First-principles data

- Si(100)-(2×1), with one H on each dimer atom, band of the bend of CH bonded to two C (the 6th highest in wavenumber of 9 such; one mode per cell) at the reacting site after the step Si-H* + SiPh(OMe)3 → Si-SiPh(OMe)2* + MeOH, 1.2 nm² cell: rev-vdW-DF2 (remark: not checked against measurements; the product may have lower forms) infrared intensity (per cell, field normal to the surface) 0.0 km/mol
- amorphous InGaZnO4 surface model (OH coverage = 6.9 nm⁻²), band of the umbrella of CH3 bonded to C (3 modes per cell) at the reacting site before the step O-H* + O-SiH2(NHtBu)* → (O)2SiH2* + tBuNH2 (earlier: SiH2(NHtBu)2 binds at O-H and loses NHtBu as tBuNH2), 1.2 nm² per periodic cell: GGA-PBEsol (remark: not checked against measurements; one small patch, and a learned potential made the glass; rough, from few k-points) infrared intensity (per cell, summed over both in-plane directions) 70 km/mol
- α-cristobalite SiO2(101) with 4.9 single silanols per nm², band of the bend of OH bonded to Si (mixed with the Si-O stretch of OH bonded to Si; motion of the slab's own bonds; the 4th highest in wavenumber of 6 such; one mode per cell) at the reacting site before the step Si-O-H* + HfCl4 → Si-O-HfCl3* + HCl (earlier: SiCl4 binds at O-H and loses Cl as HCl, then H2O replaces the grafted group's Cl with OH, releasing HCl (three times)), 1.6 nm² cell: r2SCAN+rVV10 (remark: not checked against measurements) infrared intensity (per cell, field normal to the surface) 0.3 km/mol
- hydroxylated (-111)-oriented monoclinic HfO2 surface with 2.3 × 10¹⁴ terminal and 2.3 × 10¹⁴ bridging OH per cm², band of the symmetric In-C stretch of CH3 bonded to In (one mode per cell) at the reacting site after the step O-H* + InMe3 → O-InMe2* + CH4, 1.3 nm² per periodic cell: GGA-PBEsol (remark: not checked against measurements; another conformer than in r2SCAN+rVV10; noisy force constants; the product may have lower forms) infrared intensity (per cell, field normal to the surface) 21 km/mol
- Rh(111) with no preadsorbed species, band of the skeletal bend at B bonded to two F and two Rh (mixed with the symmetric B-F stretch of F bonded to B; the higher in wavenumber of 2 such; one mode per cell) at the reacting site before the step F* + BF2* → BF3 (earlier: BF3 dissociates at its bond to F), 1.0 nm² per periodic cell: rev-vdW-DF2 (remark: not checked against measurements) infrared intensity (per cell, field normal to the surface) 14 km/mol
- hydroxylated α-Al2O3(0001) (15.3 bridging OH/nm²), band of the O-H stretch of hydrogen-bonded OH bonded to two Al (3 modes per cell) at the reacting site after the step O-H* + SiCl4 → O-SiCl3* + HCl, 1.4 nm² per periodic cell: GGA-PBEsol (remark: not checked against measurements; the product may have lower forms; rough, from few k-points) infrared intensity (per cell, summed over both in-plane directions) 330 km/mol
- Mo(110) with no preadsorbed species, band of the symmetric N-H stretch of NH2 bonded to Mo and N (one mode per cell) at the reacting site after the step N2H4 → NHNH2* + H* (N2H4 dissociates at a bond to H), 1.1 nm² per periodic cell: rev-vdW-DF2 (remark: not checked against measurements; the product may have lower forms) infrared intensity (per cell, field normal to the surface) 2.4 km/mol
- β-Si3N4(0001) with 6.0 NH2 and 6.0 NH per nm², band of the scissor of NH2 bonded to Si (one mode per cell) at the reacting site after the step N-H* + HfCl4 → N-HfCl3* + HCl, 1.5 nm² cell: GGA-PBEsol (remark: not checked against measurements; the product may have lower forms) infrared intensity (per cell, field normal to the surface) 25 km/mol